First-principles data

## Cu4In3Bi (C2/c)
PET-MAD-S 1.6 (machine-learned potential) results
bulk modulus B: 78 GPa

## Mo₆IrRh (Pm-3)
r2SCAN+SOC results
mean atomic volume: 15.3 Å3/atom

## CH6F6N3As (R-3m), at 6 GPa
PET-OMat-S+D3(BJ) (machine-learned potential) results
lowest optical phonon frequency at Γ (imaginary shown as negative): 89.84 cm⁻¹

## BaLiSi (P6₃/mmc)
PBEsol results
stiffness matrix element C33: 27.47 GPa
stiffness matrix element C44: 3.34 GPa
Poisson's ratio (Voigt–Reuss–Hill average): 0.397
polycrystalline longitudinal elastic wave velocity vl: 3.280 km s⁻¹
Debye temperature (elastic): 151.5 K

## AlVNb2O8 (Cm), spins ferromagnetic
r²SCAN results
magnetic moment per atom: 0.17 μB/atom

## Sc₃CuO (P4/mbm)
r2SCAN+D3(BJ) results
mean atomic volume: 15.8 Å3/atom

## RbCdCO3H (P-6m2)
r²SCAN results
formation energy from the elements: -1.28 eV atom⁻¹

## ScLuO3 (R-3c)
SevenNet-l3i5+D3(BJ) (machine-learned potential) results
bulk modulus B: 137 GPa

## Ag₃In₄ (R-3m)
r²SCAN results
remark: doubtful: it includes the strain energy of another functional's geometry
formation energy from the elements: 0.03 eV atom⁻¹

## Ni₂Co₇ (Immm)
PET-OMat-S (machine-learned potential) results
bulk modulus B: 170 GPa

## La₂Pt₃ZnSn₄ (P-4m2), (001) biaxial strain, ε∥ = +3%, ε⊥ = 0
r²SCAN results
electronic DOS in a window of about ±0.2 eV centered on the Fermi energy: 0.419 states/eV per atom
mean in-plane stress (negative in compression): 5.559 GPa

## TiCu₄Al₃ (P4/mmm)
PET-OMat-S (machine-learned potential) results
remark: doubtful: it relaxed to a cell whose proportions differ from the given one's by over 8%
stiffness matrix element C44: 79.92 GPa
Poisson's ratio (Voigt–Reuss–Hill average): 0.352
polycrystalline longitudinal elastic wave velocity vl: 5.486 km s⁻¹
polycrystalline shear wave velocity: 2.623 km s⁻¹
Debye temperature (elastic): 367.7 K

## Pb₂CdS₂Se (Imm2)
MACE-MPA-0 (machine-learned potential) results
remark: without LO-TO splitting
ω_max(Γ): 211 cm⁻¹

## C₆H₃Cl₃ (C2/c)
M06-2X results
calculated energy band gap: 7.26 eV

## PbZn₇O₈ (P3m1), ε_biax = +4.5% in the (0001) plane
PBEsol results
directionally averaged hole effective mass (harmonic mean): 1.321 mₑ
E(ε) − E(0): 27.29 meV/atom
mean in-plane stress (negative in compression): 7.506 GPa

## Nb₄Te₅S₃ (Cm)
optB88-vdW results
electronic DOS in a window of about ±0.4 eV centered on the Fermi energy: 0.715 states/eV per atom